- amorphous InGaZnO$_4$, Ga atom (neighbours O at 1.85, 1.85, 1.87 and 1.87 Å; nearest metal Ga at 3.03 Å; 3.84 Å from the defect) at interstitial H (charge +1; as a hydroxyl; nearest metals Zn at 2.2 Å, Zn at 2.4 Å, In at 2.5 Å, Ga at 2.7 Å and Ga at 2.8 Å): r²SCAN ΔSCF (remark: not checked against measurements; a learned potential made the glass; without the cell's charged background, about 0.2 eV higher per unit of positive charge) core-level Ga 2p binding-energy shift (relative to its element's mean in the defect-free film) 0.31 eV